Computed values

short-circuited IrAl/PbZr0.5Ti0.5O3/IrAl (001) heterostructure with Ir-terminated IrAl and with PbZr0.5Ti0.5O3 in the tetragonal P4mm phase, 16 cation planes thick, ending in (Zr,Ti)O2 below and PbO above, ordered alloy, CsCl-type IrAl strained to fit the film, abrupt single-domain model, polarized away from the top interface, planes counted from the interface that the polarization points away from; r2SCAN+rVV10 (remark: not checked against measurements; the electrode is strained by up to 5.7%); DOS(EF) of cation plane 13 0.0032 per eV per cation; DOS(EF) of cation plane 14 0.085 per eV per cation; DOS(EF) of cation plane 15 0.021 per eV per cation; DOS(EF) of cation plane 16 0.18 per eV per cation
aluminum nitride (AlN), (Si_{Al} + Ga_{Al}) complex, ground-state configuration in each charge state; DD-r2SCAN (remark: not checked against measurements); minimum principal component of the elastic dipole tensor, charge state +1, Fermi level at the valence band maximum (positive for expansion) -6.5 eV; intermediate principal double-force moment of the defect (elastic dipole, positive = expansive), charge +1, Fermi level at the top of the valence band -6.2 eV; largest principal elastic dipole component, q = +1, Fermi level referenced to and set at the VBM (positive sign for lattice dilation) 4.8 eV
dissociation of adsorbed SiCl3N(C(CH3)(NCH(CH3)2))(CH(CH3)2) into adsorbed iPr-amd and adsorbed SiCl3 on the Ni/Si-terminated NiSi(010) surface (axes b < a < c), iPr-amd: N,N'-diisopropylacetamidinate; r2SCAN+rVV10//rev-vdW-DF2 (remark: the same calculation in rev-vdW-DF2 missed its lab check; the path may rise further; only an estimate, as no saddle converged); ETS relative to the gas-phase reactant -0.63 eV
gas-phase ion-pair formation e⁻ + Sc(SMe)3 → Sc(SMe)2⁺ + SMe⁻ + e⁻; r2SCAN-D4//ωB97X-D3(BJ) (remark: not checked against measurements); thermochemical threshold at 0 K 7.97 eV
Pb-doped InP (F-43m, 6.25% of In sites substituted, 1.2×10²¹ cm⁻³), periodic doping, neutral charge state, lattice vectors held at pristine r2SCAN+rVV10 values, SOC off; HSE06 on r2SCAN geometries (remark: not checked against measurements); calculated host Eg without dopants 1.389 eV
Ti5Si3-on-Ti5Si3(0001) thermal ALD (Si/Ti-terminated starting surface, Ti(C6H6)2 pulse then SiH4 pulse), doses: 10 Pa for 2 s then 100 Pa for 10 s, with 5 s purges; a mean-field microkinetic model on r2SCAN+rVV10//rev-vdW-DF2 (worse than guessing on published processes) (remark: this model missed its lab check; growth from the precursor alone may be false; the model has no sink for the precursor's carbon, so any that stays limits growth; no growth of Ti5Si3, with solid TiH2 favoured; that may be false, as this functional puts deposition too far uphill; not yet steady; the lack of growth may be false, as a ligand can't leave in the model); net GPC (Si, 200 °C) 0.010 atoms/nm²; net GPC (Ti, 200 °C) 0.068 atoms/nm²
Al(C2H5)Br adsorbed on Al-terminated D023-ZrAl3(110); rev-vdW-DF2; Bader net charge Q_ads -0.56 e; work function change upon adsorption at one adsorbate per 1.47 nm² 0.09 eV; highest unscaled harmonic adsorbate frequency ω_max 2981 cm-1
non-crystalline In-Zn oxide of metal composition In:Zn = 1:5, O atom (bonded to 1 In and 3 Zn; 2.99 Å from the defect) at interstitial H (charge +1; as a hydroxyl; nearest metals Zn at 2.3 Å, Zn at 2.3 Å, Zn at 2.6 Å, Zn at 2.6 Å and Zn at 2.7 Å); LAK on r2SCAN geometries (remark: such values missed their lab check; a learned potential made the glass); ¹⁷O quadrupolar coupling constant C_Q -1.48 MHz
amorphous InGaZnO4 of low density (4.75 g/cm³), Zn atom (bonded to 4 O; 3.44 Å from the defect) at an O vacancy with one H 4.3 Å away (charge +1; as H on metal; the missing O was bonded to 2 In and 1 Ga; the metals nearest to the vacant site are Ga at 1.9 Å, In at 2.4 Å, In at 2.9 Å, Zn at 3.3 Å and Zn at 4.0 Å); LAK on r2SCAN geometries (remark: such values missed their lab check; a learned potential made the glass); ⁶⁷Zn NQCC (C_Q) -31.2 MHz
aqueous Si–N cleavage of the Si(NH2)3-N(SiH3)2 cluster model of SiN_x with water as the reactant and H2SO4 as the promoter, 3 extra explicit H2O, [preassociated etchant] = 1 M, associative mechanism; ωB97M-V/C-PCM//B3LYP-D4 (remark: this method missed its lab check); free-energy difference at 25 °C (first intermediate, an adduct, minus separated reactants) -36.9 kJ/mol; G(INT3, adduct) − G(separated reactants) at 25 °C -45.3 kJ/mol
aqueous redox couple [WOF5]⁻/[WF5(OH)]⁻, written as [WOF5]⁻ + H⁺ + e⁻ ⇌ [WF5(OH)]⁻; ωB97M-V/SMD//B3LYP-D4 with 12 explicit outer waters (remark: the method's mean absolute error on like measurements is 0.19 V; a species often fell apart among outer waters); standard reduction potential on the SHE scale -0.47 V
bare amorphous HfO2, etch step *Hf + *OH + HF(g) → *Hf-F + H2O(g) (HF turning OH into H2O; once the site has reacted with 1 HF), 1.19 nm² cell; ωB97M-V//r2SCAN+rVV10 (remark: not checked against measurements; a higher saddle may lie on the way; one patch of a glass that a learned potential made); effective activation energy Ea,eff (largest uphill climb from any state to a later one, desorption included) 0.40 eV
splitting of surface-bound Al(CH3CH(CH2)CH3)Cl into adsorbed Al(CH3CH(CH2)CH3) and one chlorine adatom on a Ni2Al3(10-11) slab terminated by aluminum; rev-vdW-DF2; Al-Cl separation at the saddle point for the dissociating bond 2.88 Å; imaginary frequency of the transition state (magnitude, rigid slab) 22 cm-1; net Bader charge of the adsorbate at the transition state -0.46 e; ZPE(TS) − ZPE(reactant state) 0.00 eV
InP (F-43m) with Sn on 3.12% of the P sites (6.1×10²⁰ cm⁻³), periodic array of neutral dopants, at the undoped r2SCAN+rVV10 lattice, no spin-orbit coupling; TASK on r2SCAN geometries (remark: not checked against measurements; its carriers are neither clearly free nor bound; the valence band edge is ill-defined); calculated mean position of the minority-spin Sn p level in the band gap with respect to the valence band top 0.040 eV; calculated onset of the minority-spin Sn p-derived gap state above the VBM -0.15 eV; calculated top of the minority-spin Sn p level in the gap above the valence band edge 0.25 eV; occupancy of the minority-spin Sn p-like gap state 92 %; percentage of the minority-spin Sn p in-gap level residing on the Sn atom 27 %
clean (0001) surface of cobalt, W atom (in Cl4W; bonded to 4 Cl, and to 4 Co of the surface) of the adsorbed product of the step WCl5 → WCl4* + Cl*, surface concentration Γ = 1.19 nm⁻²; PBEsol ΔSCF on r2SCAN+rVV10 geometries (remark: its lab check passed, but had no case like this; the program warned about the relaxation's electronic state; its calibration, in a metal, may not carry over; the product may have lower forms; about the mean of a spin-split line; less sure for a transition metal in a compound); binding energy of the W 4f7/2 photoemission line (zero at the Fermi level, calibrated using one measured line) 32.29 eV
rutile MgF2 (P4_2/mnm), Pb_{Mg} center; hybrid DFT (HSE06); zero-phonon energy for electron capture at a centre of charge +1 6.56 eV; reorganisation energy λ for electron capture by a centre of charge +1 1.82 eV; average phonon energy for electron capture in charge state +1 66 meV; lower bound on the Huang–Rhys factor S for electron capture in charge state +1 27.5; classical nonradiative multiphonon (NMP) barrier for electron capture in charge state +1 3.09 eV; peak photon energy emitted if electron capture by the +1 charge state is radiative 4.74 eV
h-BN (P6_3/mmc), (O_{N} + Mg_{B}) complex, at the measured lattice, charge -1, spin 1/2, about Cs symmetry, nucleus: O with 2 B at 1.40 to 1.41 Å and 1 Mg at 2.01 Å, part of the defect, 3.48 Å from the atom with the most spin; r2SCAN on HSE06 geometries; e²qQ/h for ¹⁷O -5.79 MHz; ∫(ρ↑ − ρ↓) dV over the atom's Voronoi cell 0.036 electrons
a-In–Ga–Zn–O with cation ratio In:Ga:Zn = 1:4:1, Ga atom (neighbours O at 1.81, 1.87, 1.93, 2.03 and 2.05 Å; nearest metal Ga at 2.88 Å; 2.51 Å from the defect) at interstitial H (charge +1; as a hydroxyl; nearest metals Ga at 2.5 Å, Ga at 2.5 Å, Ga at 2.8 Å, Ga at 2.8 Å and In at 3.0 Å); LAK on r2SCAN geometries (remark: such values missed their lab check; a learned potential made the glass); ⁷¹Ga quadrupole coupling constant (C_Q) -22.1 MHz; ηQ 0.02
otherwise clean Si0.5Ge0.5(001)-2×1, strained to the lattice of Si (−2.0%), reaction OH* → O* + H* (decomposition of an adsorbed fragment; the group's H moves to a surface Si atom that is two bonds from its site, and its O atom bonds to a surface Ge atom that is bonded to its site) at the two atoms of one dimer (Si-OH and Si-H), 2.36 nm² cell; transition-state theory on HSE06-D3(BJ)//r2SCAN+rVV10 (remark: r2SCAN+rVV10 missed its lab check on barriers; its electronic state is in doubt; one random arrangement of the alloy); log10 of k in 1/s for the activated step at a temperature of 400 °C 0.2; log10 of k in 1/s for the activated step at a temperature of 600 °C 3.1; log10 of k in 1/s for the activated step at a temperature of 800 °C 4.9; log10 of k in 1/s for the activated step at a temperature of 1000 °C 6.1
aqueous cleavage of the Si-O bond of Si-OH at a bridgehead of the cage Si(OSiH2O)3SiH (a cluster model of SiO2) by water, competing associative path, not the lowest found, 3 extra explicit waters, pure water; LC-ωPBE-D3(BJ)/SMD//B3LYP-D4 (remark: this method missed its lab check); activation free energy at 25 °C (largest rise from the reactants or any earlier minimum) 83.7 kJ/mol
product complex of the gas-phase reaction Mo(N(CH3)2)4 + C6H5OH → Mo(OC6H5)(N(CH3)2)3 + HN(CH3)2, singlet; second reactant: a molecular model of a phenolic hydroxyl; surface modeled: an oxidised carbon mask, or a resist; ωB97X-D3(BJ); H-N bond distance (bond that forms during the reaction) 1.02 Å; Mayer bond order of the new H–N bond made by the reaction 0.93
Si3N4 on polar-face GaN, N dangling bond (backed by three Ga) (charge -1; 0.9 Å into the GaN from the interface at the N face (000-1) of GaN; nearest its centre are N at 0.0 Å, Ga at 1.8 Å and Ga at 1.8 Å) in a stack; PBEsol on HSE06 geometries (remark: atoms' shifts narrowly missed their lab check; one small model of the interface); defect-induced initial-state N 1s core-level shift for one atom 0.0 Å from the defect center -1.82 eV; defect-induced initial-state Ga 2p binding-energy shift averaged over 2 atoms 1.8 Å from the defect center -0.85 eV; defect-induced initial-state Ga 2p core-level shift for one atom 1.9 Å from the defect center -0.82 eV; defect-induced initial-state Ga 2p core-level shift for one atom 3.0 Å from the defect center -0.47 eV; defect-induced initial-state N 1s core-level shift for one atom 3.0 Å from the defect center -0.55 eV; defect-induced N 1s XPS binding energy shift in the initial-state approximation, averaged over the 2 atoms forming the lower-valued of 2 sets located 3.1 Å from the center of the defect -0.54 eV
non-crystalline In-Ga oxide of metal composition In:Ga = 1:1, O atom (of a hydroxyl; neighbours Ga at 1.94 Å (which has 5 O), In at 2.32 Å (6 O), In at 2.59 Å (5 O); H at 0.970 Å; 0.97 Å from the defect) at interstitial H (charge -1; as a hydroxyl; nearest metals Ga at 2.3 Å, Ga at 2.6 Å, In at 2.6 Å, In at 2.9 Å and Ga at 3.1 Å); LAK on r2SCAN geometries (remark: such values missed their lab check; a learned potential made the glass; metals trap two of the electrons, and in HSE06 such forms are almost never as stable as charge +1; includes a lasting rearrangement of the glass); ¹⁷O quadrupolar coupling constant C_Q -6.52 MHz; ηQ 0.21
alpha-quartz SiO2, (K_{i} + C_{O}) complex, ground-state configuration in each charge state; DD-r2SCAN (remark: the supercell may bias an open shell's anisotropy; not checked against measurements); minimum principal component of the elastic dipole tensor for q = 0 (positive = expansive) 4.5 eV; intermediate eigenvalue of the elastic dipole tensor in charge state 0 (positive for lattice expansion) 5.1 eV; largest principal value of the elastic dipole tensor in charge state 0 (positive for lattice expansion) 10.4 eV
non-crystalline In-Ga oxide of metal composition In:Ga = 2:1, O atom (bonded to 2 In and 2 Ga; 2.78 Å from the defect) at interstitial H (charge +1; as a hydroxyl; nearest metals In at 2.5 Å, Ga at 2.6 Å, In at 2.6 Å, Ga at 2.8 Å and In at 2.8 Å); LAK on r2SCAN geometries (remark: such values missed their lab check; a learned potential made the glass); ¹⁷O quadrupolar coupling constant C_Q 2.99 MHz
a-In–Ga–Zn–O with cation ratio In:Ga:Zn = 2:1:3, O atom (bonded to 2 In and 2 Zn at 1.93 to 2.22 Å), pristine structure from quench run 3; DFT (r2SCAN) (remark: such values missed their lab check; a learned potential made the glass); ¹⁷O quadrupolar coupling constant C_Q 1.87 MHz; ηQ 0.62
an O vacancy in amorphous In-Ti oxide (In:Ti = 5:1), mean over 7 sites with 2 In + 1 Ti around the O site; hybrid DFT (HSE06) (remark: a learned potential made the glass; not checked against measurements); minimum one-hop energy barrier for vacancy migration, charge +2 0.51 eV
reaction Ni(CH2CHCH2)(Cp)* → Ni(CH2CHCH2)* + (Cp)* on Ni-terminated δ-Ni2Si(100) (axes b < a < c) precovered with 1.9 CH2CHCH2 per nm², in-plane cell area 1.05 nm²; rev-vdW-DF2 (remark: the layer rearranges into a higher form than its reference, and a lower one may exist); Ni-C separation at the saddle point for the dissociating bond 2.88 Å; imaginary frequency of the transition state (magnitude, rigid slab) 45 cm-1; net Bader charge of the adsorbate at the transition state -0.63 e; ZPE(TS) − ZPE(reactant state) -0.04 eV
magnesium oxide (MgO), (N_{O} + Ga_{Mg}) complex, charge +1, spin 1/2, about C2v symmetry, nucleus: N with 1 Ga at 1.99 Å and 5 Mg at 2.17 to 2.22 Å, part of the defect and with the most spin; r2SCAN on HSE06 geometries; ¹⁴N NQCC 5.91 MHz; ∫(ρ↑ − ρ↓) dV over the atom's Voronoi cell 0.759 electrons
coherent Si0.5Ge0.5/Si(001) heterostructure with Si0.5Ge0.5 strained to the substrate, Ge atom (bonded to 2 Si at 2.40 Å and 2 Ge at 2.43 to 2.44 Å; 3.9 Å from the defect's centre; 4.9 Å into the Si0.5Ge0.5 from the interface) at a Si vacancy (charge 0; 2.1 Å into the Si0.5Ge0.5 from the interface) in a stack; r2SCAN ΔSCF on HSE06 geometries (remark: atoms' shifts narrowly missed their lab check; one small model of the interface); Ge 2p core-level shift relative to the mean binding energy inside defect-free Si0.5Ge0.5 -0.08 eV
dissociation of adsorbed Co(CO)4 into adsorbed Co(CO)3 and CO on the Al/Co-terminated CoAl(110) surface bearing 3.3 C2H5 per nm², in-plane cell area 0.91 nm²; r2SCAN+rVV10//rev-vdW-DF2 (remark: the same calculation in rev-vdW-DF2 missed its lab check on clean surfaces' barriers; it may split as it lands; the barrier may be too high, as the path starts above the reactants' lowest state; the slab's lower magnetic state isn't used); barrier height from the adsorbed reactant to the transition state 0.90 eV
reaction Cu(CF3C(O)CC(CF3)O)(vtms)* → Cu(vtms)* + CF3C(O)CC(CF3)O* on Al/Cu-terminated η2-CuAl(001) (axes b < c < a), vtms: vinyltrimethylsilane, SiC5H12; RPBE//rev-vdW-DF2 (remark: this method puts whole depositions too far uphill); reaction energy E_rxn, non-interacting separate adsorbates -0.86 eV